Calculations on the reaction MoCl4* → MoCl3* + Cl* on Mo(110) precovered with 10.7 H per nm² (1.12 nm² cell) with RPBE//rev-vdW-DF2 yield an E_TS relative to the gas-phase reactant of -1.88 eV and a coverage-induced shift of the transition-state energy from its clean-surface value, both relative to the gas phase of 1.56 eV. With RPBE//rev-vdW-DF2, we obtain for C2H2(ads) → 2 CH(ads) on Rh(111) with 23.8 preadsorbed B atoms per nm² (cell cross-section 1.01 nm^2) (remark: the layer has a lower arrangement that the search missed; the surface itself rearranges; counts from the reactant's rearranged layer; the top may be too high, as its layer is in a higher form than the reactant's) an E_TS relative to the gas-phase reactant of -1.54 eV. With RPBE//rev-vdW-DF2, we obtain for the reaction Ru(C2H5)Cp(CO)2* → Ru(CH3CH)Cp(CO)2* + H* on Ru(0001) precovered with 1.9 (Cp) per nm² (cell cross-section 1.59 nm^2) an E_TS relative to the gas-phase reactant of 0.88 eV and a coverage-induced shift of the transition-state energy from its clean-surface value, both relative to the gas phase of 0.76 eV. With r²SCAN+rVV10//rev-vdW-DF2, we obtain for the decomposition of SiBr3Cl* into SiBr3* and Cl* over Si/Ti-terminated TiSi2(131) in the C54 phase (lattice constants ordered a < b < c) (remark: the same calculation in rev-vdW-DF2 missed its lab check; it probably has a faster way to split; only an estimate, as no saddle converged; a reactant or product has no intact minimum) an E_TS relative to the gas-phase reactant of -0.85 eV. Calculations on POF3(ads) → PF3(ads) + O(ads) on Ir(111) with a preadsorbed PF3 density of 2.9 nm⁻² (cell cross-section 1.03 nm^2) with r²SCAN+rVV10//rev-vdW-DF2 (remark: the same calculation in rev-vdW-DF2 missed its lab check on clean surfaces' barriers; any barrier to entering the layer is left out) yield an E_TS relative to the gas-phase reactant of -0.65 eV.